We ran LDA on Cr2WMoBa4O12 in I4/mmm, no. 139 (remark: not the ground state) and found that its magnetic moment is 0.2 μ_B/atom.
When InBAsSb in Pmm2, no. 25 is calculated with PET-OMat-S (machine-learned potential) (remark: doubtful: the cell is unstable against strain in DFT), the bulk modulus is 59 GPa.
We ran PET-OMAD-S (machine-learned potential) on Zn3Cd3S5Se in Cm, no. 8 and found that its Voigt–Reuss–Hill shear modulus is 22.66 GPa and its polycrystalline Young's modulus (Hill) is 60.83 GPa.
We ran optB88-vdW on ZrSi5C6 in P3m1, no. 156 and found that its conduction-band effective mass is 0.30 m_e.
We ran PBEsol on AlYO3 in R-3c, no. 167 and found that its total energy with respect to the Pm-3m structure is -102.4 meV/atom.
When 2H-SiC in P63mc, no. 186 is calculated with PET-OMAD-S (machine-learned potential), the formation energy from the elements is -0.3 eV atom⁻¹. As measured, SiC (cubic, beta, F-43m) has a formation enthalpy of -65.3 kJ/mol (298.15 K).
When YSc3Al2N6 in P3m1 (P3m1 order with 8% unlike pairs) is calculated with PET-OMAD-S (machine-learned potential), the ΔE relative to the P3m1 ordered structure (17% unlike pairs) is 2.483 meV/atom.
When ScFe3Mn3Sn6 in P6mm is calculated with SevenNet-0 (machine-learned potential), the elastic stiffness c44 is 26.01 GPa.
We ran PW91 on Fe3Mn in P2/m, no. 10 (remark: doubtful: it includes the strain energy of another functional's geometry) and found that its formation energy from the elements is 0.1 eV atom⁻¹.
We ran r2SCAN on LuTlTe2 in I4/mcm (remark: doubtful: the cell is unstable against strain in DFT) and found that its elastic stiffness c11 is 32.06 GPa, its elastic stiffness c12 is 9.05 GPa, its elastic stiffness c13 is 12.22 GPa, its elastic stiffness c33 is 67.62 GPa and its elastic stiffness c44 is -16.21 GPa.
When BiNa2SbO6 in R3, no. 146 is calculated with SCAN (remark: doubtful), the harmonic mean of the directional hole effective masses is 5.981 m_e.
When GaAlPAs in Pmc21, no. 26 (+3.6% shear strain between [001] and [010]) is calculated with LAK (remark: doubtful), the conduction-band effective mass is 0.27 m_e.